Calculated properties

[r2SCAN+SOC] monoclinic MgPd7Sb2As2 in No. 12, neutral boron interstitial (B_{i}), periodic cell with 48 atoms: density of states within about 0.4 eV of the Fermi level = 0.398 states/eV per atom
[DFT-r2SCAN] Fe6CoPt2Ni in P4mm, (110) surface, 3.8 Å film: work function = 4.80 eV
[HISS] FePt2Ni in I-4m2: calculated band gap = 0.00 eV
[TASK] orthorhombic iron platinum (FePt) in No. 51, neutral platinum-site vacancy (VPt), periodic cell with 32 atoms: density of states within about 0.4 eV of the Fermi level = 0.725 states/eV per atom, net spin moment of the cell = 0.016 μB, largest spin moment on one atom = 3.410 μB
[rVV10] triclinic Ge2SbSe3 in No. 2, neutral germanium-site vacancy (VGe) (3-fold site), 36-atom host supercell, chemical potentials taken from the elemental phases: formation energy = 1.30 eV
[DFT-r2SCAN] orthorhombic silver(I) selenate (Ag2SeO4) in No. 70, (001) facet, 12.5 Å thick: ionization energy = 6.52 eV
[HISS] monoclinic zinc tungsten oxide (ZnWO4) in No. 14, (001) facet, 7.7 Å thick: ionization energy = 8.87 eV
[DFT-HSE06] BaMnN3, (100) film, ~8 Å thick, indexed on the ordered crystal's axes: work function = 3.68 eV